rev-vdW-DF2 predicts that C2H5 on the (110) surface of molybdenum has a nearest surface Mo distance from adsorbate C of 2.26 Å, a nearest surface Mo distance from adsorbate H of 2.05 Å, a max. C-H bond length (adsorbate) of 1.16 Å and a C-C bond length of the adsorbed species of 1.52 Å.

ωB97M-V//ωB97X-D3(BJ) gives the gas-phase dissociation CoMe(CO)4⁺ → Co(CO)4⁺ + CH3 (remark: not checked against measurements; far from the other functionals; the double hybrid and the other functionals disagree; a ground state's spin is unsure) an energy change on dissociation at 0 K of 1.28 eV.

r2SCAN+rVV10 gives tetrakis(dimethylamido)hafnium adsorbed on a full inhibitor layer of (dimethylamino)trimethylsilane (bound by SiMe3(NMe2) + H* → SiC3H9* + C2H7N; 2.5 per nm²), less one molecule per cell, on amorphous HfO2 with 6.7×10¹⁴ OH/cm² (A = 1.19 nm² per cell) (remark: one patch of a glass that a learned potential made) a minimum H(molecule)–Hf(surface) distance of 2.69 Å, a z-position of the precursor Hf relative to the top heavy atom of the undisturbed layer of 0.2 Å and an adsorbate net charge from Bader analysis of 0.01 e.

r2SCAN ΔSCF on r2SCAN+rVV10 geometries gives an F atom (bonded to B; one of 3 alike) of intact adsorbed BF3 on dried amorphous SiO2, with strained, exposed Si and 1.4 free OH per nm² (coverage 0.69 per nm²) (remark: its lab check passed, but had no case like this; one small patch, and a learned potential made the glass; the surface is metastable, as it has a lower form; at best metastable, as a reacted form is lower) a F 1s BE (vs. E_vac of the adsorbate-free surface, one-point calibration to experiment) of 691.30 eV.

binary-encounter-Bethe (BEB) theory on Hartree-Fock orbitals with an ωB97M-V threshold gives gaseous AlCl2(OSiMe3) (name: dichloro(trimethylsiloxo)aluminium) (remark: not checked against measurements) a total electron impact ionisation cross-section at 12 eV of 0.376 Å², a total electron impact ionisation cross-section at 15 eV of 1.93 Å², a total electron impact ionisation cross-section at 20 eV of 6.99 Å², a total electron impact ionisation cross-section at 30 eV of 14.1 Å², a total electron impact ionisation cross-section at 50 eV of 19.9 Å² and a total electron impact ionisation cross-section at 70 eV of 21.1 Å².

detailed balance with unit sticking on r2SCAN+rVV10//rev-vdW-DF2 predicts that surface-bound CH3NCCH2 on IrSi (011) in the b < a < c axis setting, Si-terminated (remark: the same calculation in rev-vdW-DF2 missed its lab check on binding energies) has a log10 of the desorption rate constant in s⁻¹ at 200 °C of -12.9, a log10 of the desorption rate constant in s⁻¹ at 300 °C of -7.3 and a log10 of the desorption rate constant in s⁻¹ at 400 °C of -3.5.

a collision-limit estimate on r2SCAN-D4//PBE0-D3(BJ) gives the gas-phase reaction [CaH2]2 → 2 CaH2 (remark: not checked against measurements) an upper bound on log10(k∞/s⁻¹) at 200 °C of -8.2, an upper bound on log10(k∞/s⁻¹) at 300 °C of -3.7 and an upper bound on log10(k∞/s⁻¹) at 400 °C of -0.6.

PBEsol + spin-orbit coupling + Landauer transport gives the asymmetric 50.1° grain boundary (2 -3 0)/(-2 8 -7) (Σ39) in fcc Ir (remark: the same calculation in r2SCAN missed its lab check) a specific resistance (resistance × area) of 0.626 fΩ m², an average probability that an electron coming from the (2 -3 0) grain is reflected of 55.0 %, an average probability that an electron coming from the (-2 8 -7) grain is reflected of 54.4 % and a Landauer conductance per unit area of 0.8732 ×10¹⁵ S/m².

HISS gives Si on Ga's site next to a vacancy of As in zinc-blende GaAs (space group F-43m) (net spin 0 μB at charge +2 and 1 μB at charge +1, in a metastable form at charge +2) (remark: one charge is never the lowest (negative U); the pair isn't bound at some charges; one vibration describes it poorly; such barriers missed their lab check, and real ones can be far lower) a classical hole trapping barrier from configuration-coordinate potential energy curves, defect charge +1 before capture of 0.03 eV.

DFT-HSE06 predicts that V_O + N near the interface of a-Al2O3 on a-InGaZnO4 (at a depth of 1.6 Å in amorphous InGaZnO4 from interface 2) (remark: one site in one model; the glass itself may hold the carrier; includes a wider rearrangement of the stack; an unsure charge correction; this method missed its lab check) has a defect level (+3/0) above EV of a-InGaZnO4 of 1.77 eV and a defect level (+3/-1) above EV of a-InGaZnO4 of 1.73 eV.

r2SCAN ΔSCF predicts that Y-site Hf (Hf_Y) in cubic yttrium(III) oxide (space group No. 206) (charge +1, on the Y site with 6 O at 2.25 to 2.33 Å, atom: Y with 6 O at 2.26 to 2.37 Å, 3.5 Å from the defect) (remark: such values missed their lab check, which had only other elements) has a ΔEB(Y 3d) relative to the same site in the perfect lattice of 0.37 eV, an Y 3d BE shift referenced to the mean over Y sites in the pristine host of 0.45 eV, an initial-state Y 3d binding-energy shift with respect to the corresponding site in the pristine crystal of 0.37 eV and a core-hole screening component of the yttrium 3d XPS chemical shift vs. the same crystallographic site in the defect-free crystal of 0.00 eV.

DFT-HSE06 gives an O vacancy (charge +1; the missing O was bonded to 2 In and 1 Ga; nearest metals Ga at 1.8 Å, In at 2.4 Å, In at 3.0 Å, Zn at 3.1 Å and In at 3.4 Å) in amorphous InGaZnO4 of low density (5.53 g/cm³) (remark: not checked against measurements; a learned potential made the glass; it may ionize in a larger cell) an E(q) − [E(q+1) + E(q−1)]/2 (positive means charge state q is never stable) of 1.05 eV.

ωB97M-V//ωB97X-D3(BJ) predicts that the gas-phase dissociative electron attachment e⁻ + GaMe3(C2H4) → GaMe3⁻ + C2H4 (remark: not checked against measurements) has a minimum energy thermochemically required for the reaction at 0 K of 0.41 eV.

PBEsol (partly with r2SCAN force constants) + T-matrix and Boltzmann transport predicts that B-site Ge (Ge_B) in cubic boron arsenide (space group No. 216) (charge +1, defect conc. 1E20 cm-3, w/o free-carrier scattering) (remark: the same calculation in r2SCAN missed its lab check on dopants that give free carriers; from a small supercell, whose images affect the defect strongly) has a phononic thermal conductivity kph at 200 K of 256 W m⁻¹ K⁻¹, a phononic thermal conductivity kph at 400 K of 161 W m⁻¹ K⁻¹ and a phononic thermal conductivity kph at 600 K of 121 W m⁻¹ K⁻¹.

ωB97M-V//ωB97X-D3(BJ) predicts that the gas-phase reaction CF3SO3H⁻ (weakly bound complex) → SO2(OH)⁻ + CF3 (parent molecule: trifluoromethanesulfonic acid) (remark: not checked against measurements) has an energy change on dissociation at 0 K of 1.32 eV.

r2SCAN + a Boltzmann size-effect model predicts that lutetium monosilicide (LuSi) (space group No. 63) (single-crystalline, (010) top surface, I ∥ [001], specularity parameter p = 0 at all surfaces) (remark: not checked against measurements; its bulk resistivity comes from a calculation that missed its lab check) has a resistivity of a 5 nm wide square wire at 295 K of 16.9 micro-ohm cm, a resistivity of a 10 nm wide square wire at 295 K of 13.1 micro-ohm cm and a resistivity of a 20 nm wide square wire at 295 K of 11.1 micro-ohm cm.